Computed values

- gas-phase dissociation V(NtBu)F3⁺ → V(NtBu)F2 + F⁺: ωB97M-V//ωB97X-D3(BJ) (remark: not checked against measurements; the double hybrid and the other functionals disagree; spin-contaminated; the ion is at best metastable) dissociation energy at 0 K 12.37 eV
- the gas-phase dissociation Fe(CO)4(NMe3)⁻ (in loosely held pieces) → Fe(CO)3(NMe3)⁻ + CO: ωB97M-V//ωB97X-D3(BJ) (remark: not checked against measurements; the double hybrid and the other functionals disagree; spin-contaminated) dissociation energy at 0 K 1.49 eV
- gas-phase dissociation CoCp(thf)⁺ → Co(thf)⁺ + Cp, thf: tetrahydrofuran: ωB97M-V//ωB97X-D3(BJ) (remark: not checked against measurements) dissociation energy at 0 K 3.55 eV
- the gas-phase dissociation As(NH2)(OtBu)2⁻ → As(OtBu)2 + NH2⁻: ωB97M-V//ωB97X-D3(BJ) (remark: not checked against measurements; the ion is at best metastable) dissociation energy at 0 K 2.27 eV
- gas-phase dissociation SbMe2(NiPr2)⁻ → SbMe2⁻ + NiPr2: ωB97M-V//ωB97X-D3(BJ) (remark: not checked against measurements; the ion is at best metastable) dissociation energy at 0 K 0.73 eV
- gas-phase dissociation ScH(NEtMe)2⁻ → Sc(NEtMe)2 + H⁻: ωB97M-V//ωB97X-D3(BJ) (remark: not checked against measurements) dissociation energy at 0 K 2.73 eV
- the gas-phase dissociation IrCp(CO)(NCMe)⁺ (rearranged) → Ir(CO)(NCMe) + Cp⁺, NCMe: acetonitrile: ωB97M-V//ωB97X-D3(BJ) (remark: not checked against measurements) dissociation energy at 0 K 5.42 eV
- the gas-phase dissociation CoCp(NCMe)⁺ (rearranged) → Co(NCMe) + Cp⁺, NCMe: acetonitrile: ωB97M-V//ωB97X-D3(BJ) (remark: not checked against measurements; a ground state's spin is unsure; spin-contaminated) dissociation energy at 0 K 6.36 eV
- gas-phase dissociation YCp2Br⁻ → YCp2⁻ + Br: ωB97M-V//ωB97X-D3(BJ) (remark: not checked against measurements; spin-contaminated) dissociation energy at 0 K 5.10 eV
- gas-phase dissociation Ti(C5Me5)H3⁻ → TiH3 + C5Me5⁻: ωB97M-V//ωB97X-D3(BJ) (remark: not checked against measurements) dissociation energy at 0 K 3.63 eV
- gas-phase dissociation Sc(OH)(OiPr)2⁺ → Sc(OiPr)2 + OH⁺: ωB97M-V//ωB97X-D3(BJ) (remark: not checked against measurements) dissociation energy at 0 K 9.65 eV
- gas-phase dissociation ZrPh(OMe)3⁻ → ZrPh(OMe)2 + OCH3⁻: ωB97M-V//ωB97X-D3(BJ) (remark: not checked against measurements; the ion is at best metastable) dissociation energy at 0 K 3.44 eV
- gas-phase dissociation SeCl(SMe)⁺ → SeCl + SMe⁺ (rearranged): ωB97M-V//ωB97X-D3(BJ) (remark: not checked against measurements) dissociation energy at 0 K 1.65 eV
- gas-phase dissociation Cr(CO)4(PMe3)⁻ → Cr(CO)3(PMe3)⁻ + CO: ωB97M-V//ωB97X-D3(BJ) (remark: not checked against measurements; a ground state's spin is unsure) dissociation energy at 0 K 2.15 eV
- gas-phase dissociation NbCl5(NHMe2)⁻ → NbCl4(NHMe2) + Cl⁻: ωB97M-V//ωB97X-D3(BJ) (remark: not checked against measurements) dissociation energy at 0 K 2.28 eV
- the gas-phase dissociation Ru(PF3)5⁻ → Ru(PF3)4 + PF3⁻: ωB97M-V//ωB97X-D3(BJ) (remark: not checked against measurements) dissociation energy at 0 K 3.50 eV